First-principles data

1. cesium zinc antimonide (Cs4ZnSb2) in R-3m, rhombohedral, on the lattice of Fr4ZnSb2: PET-MAD-S 1.6 (machine-learned potential) (remark: without LO-TO splitting) highest optical phonon frequency at Γ 284 1/cm
2. lithium tantalum fluoride (LiTaF6) in Fm-3m, cubic: hybrid DFT (HSE06) (remark: without LO-TO splitting) highest optical phonon frequency at Γ 718 1/cm
3. Cd3 S2 Te2 Zn1 in R3m, rhombohedral: Stillinger-Weber (force field) (remark: without LO-TO splitting) highest optical phonon frequency at Γ 409 1/cm
4. tungsten cobalt silicide (WCo3Si4) in R3, rhombohedral: DFT-PBEsol (remark: without LO-TO splitting) highest optical phonon frequency at Γ 448 1/cm